## the gas-phase ion-pair formation e⁻ + TaCl4(OSiMe3) → TaCl3(OSiMe3)⁺ + Cl⁻ + e⁻
B2GP-PLYP-D3(BJ)//ωB97X-D3(BJ) results
remark: not checked against measurements
thermochemical onset at 0 K: 6.60 eV

## NiSi (Pnma), random substitution of nickel by silicon, 12.0 defects per 100 lattice sites, i.e. 24% of the Ni sublattice
DFT-PBEsol results
remark: many defects may have changed form on relaxing; a cell changed shape, which a film might not allow
r.m.s. atomic displacement √⟨u²⟩ relative to the lattice sites: 0.40 angstrom
largest principal strain against the perfect crystal at equal volume (in any cell, uncertain by up to 2 points): 11.8 %

## S-doped wurtzite Zn₀.₆₇Mg₀.₃₃O (4.17% anion substitution), zero external stress, random alloy modelled by one Zn₃₂Mg₁₆O₄₆S₂ SQS
r2SCAN+rVV10 results
mean Bader net atomic charge on zinc: 1.26 e
mean Bader net atomic charge on magnesium: 1.74 e
mean Bader net atomic charge on oxygen: -1.43 e
mean Bader net atomic charge on sulfur: -1.02 e

## dissociation of adsorbed AlI₂ into AlI* and I* on Al-terminated θ-CuAl₂(001)
r2SCAN+rVV10//rev-vdW-DF2 results
remark: the same calculation in rev-vdW-DF2 missed its lab check
reaction barrier measured from the adsorbed reactant: 0.38 eV